FeNiP4 [P2/m] | DFT-r2SCAN (remark: doubtful: it includes the strain energy of another functional's geometry) | heat of formation: -0.4 eV atom⁻¹
rhombohedral HfSrCO [R3m], substitutional phosphorus impurity at the oxygen site (PO), substituted fraction x = 1/7 | DFT-PBE | substitutional energy: 5.0 eV
SiC [R-3m], (11-20) surface, 13.9 Å film | DFT-PBE | surface energy γ: 2.4 J/m2; vs measured: SiC (hexagonal, P63mc): mean surface energy 3 J/m²
monoclinic Ca5Sr [C2/m], substitutional barium impurity at the strontium site (BaSr), substituted fraction x = 1/6 | DFT-r2SCAN | D(E) averaged from about 0.4 eV below to about 0.4 eV above E_F: 1.111 states/eV per atom
orthorhombic Nb2CN [Pmmn], neutral missing nitrogen atom (VN), 32-atom simulation cell | DFT-r2SCAN | D(E) averaged from about 0.4 eV below to about 0.4 eV above E_F: 0.382 states/eV per atom
Mo6SbS8 [R-3], Cl substituting for S (next to 4 Mo), 12.5% Cl | DFT-PBEsol | cell parameter a: 9.184 Å | lattice constant c: 11.10 Å | average nearest-neighbor distance at the 4-coordinate dopant site: 2.519 Å | lattice volume change on a per-atom basis: 2.749 %
tetragonal CuTi2 [I4/mmm], (100) slab, 7.2-Å-thick slab | DFT-r2SCAN | computed band gap E_g: 0.0 eV
wurtzite ZnTe [P63mc], (11-20) surface, 8.7 Å film | LDA+U (remark: doubtful: it includes the strain energy of another functional's geometry) | surface energy γ: 0.4 J/m2; vs measured: ZnTe (F-43m): surface energy 0.56 J/m² ((110) face, fracture energy, fracture experiments)
β-Si3N4, neutral missing nitrogen atom (VN) (site 2 of 2), 28-atom simulation cell | DFT-PBEsol | computed max. energy gap near E_F: 1.116 eV | computed energy separation between the highest filled and lowest empty states: 0.000 eV; vs measured: undoped Si3N4 (amorphous): band gap 5.0 eV (approximate value)
orthorhombic Mg2SeTe [Pmn21] | WC | computed band gap E_g: 1.9 eV
AlGa3N4 [Cm], (010) surface, 7.9 Å film | HSEsol | electron affinity: 3.4 eV
orthorhombic BiGaNi2 [Pmn21], (100) slab, 4.0-Å-thick slab | DFT-PBE (remark: doubtful) | D(E) averaged from about 0.2 eV below to about 0.2 eV above E_F: 0.705 states/eV per atom
zinc-blende HgSe [F-43m], (110) surface, 17.4 Å film | DFT (LDA) | valence band maximum below the vacuum level: 5.5 eV; vs measured: HgSe (F-43m): ionisation energy 5.8 eV (photoelectric threshold)
monoclinic ReWS4 [C2/m], freestanding sheet, 1L | r²SCAN+D3(BJ) | cleavage energy: 0.5 J/m2
rhombohedral Cu3InO2 [R-3m], (0001) slab, 9.8-Å-thick slab | PBE+D3(BJ) | valence band maximum below the vacuum level: 4.5 eV
trigonal WTaS2Se2 [P3m1], neutral missing sulfur atom (VS) (next to 3 Ta), 24-atom simulation cell | PBE+D3(BJ) (remark: doubtful) | D(E) averaged from about 0.4 eV below to about 0.4 eV above E_F: 0.328 states/eV per atom
orthorhombic Ag2Sr [Imma] | DFT-PBEsol | D(E) averaged from about 0.4 eV below to about 0.4 eV above E_F: 0.374 states/eV per atom
hexagonal CuCaP [P63/mmc], substitutional lead impurity at the copper site (PbCu), substituted fraction x = 1/8 | DFT-PBEsol | substitutional energy: 2.6 eV
HfS2, substitutional iodine impurity at the sulfur site (IS) in a sheet, substituted fraction x = 1/24 | DFT-HSE06 (remark: doubtful) | electron affinity: 4.9 eV
triclinic AlMnO3 [P-1], substitutional nitrogen impurity at the oxygen site (NO) (site 2 of 3), substituted fraction x = 1/18 | r²SCAN+rVV10 | total spin magnetic moment of the cell: 1 μ_B | maximum local spin moment: 3.219 μ_B
cubic Hg3CdTe4 [P-43m] | DFT-PBEsol | enthalpy of mixing ΔH_mix from the F-43m end members CdTe and HgTe: 3.265 meV per atom
Mo3WSe2Te6 [Pmm2] | GLLB-SC | computed band gap E_g: 1.0 eV
monoclinic PtSSe [C2/m] | rev-vdW-DF2 | D(E) averaged from about 0.4 eV below to about 0.4 eV above E_F: 0.188 states/eV per atom
Zr2MoWO10 [Cm] | DFT-PBEsol | V/N: 14 Å³/atom